Computed values

At the PBE0 level, InGaAlAs3 [P3m1] shows a computed minimum vertical band gap of 1.703 eV.

According to HSE06@PBE, Zn3O2S [#44] (pressure: 6 GPa) has a computed minimum vertical band gap of 1.795 eV.